Computed values

Within r²SCAN, CoFe3Sc2(211) surface (P4332, #212) is found to have a surface energy per unit area of 2.24 J m⁻². Ba3SiO4 (I4/mcm, #140) was studied in r²SCAN, where its formation enthalpy equals -2.75 eV per atom.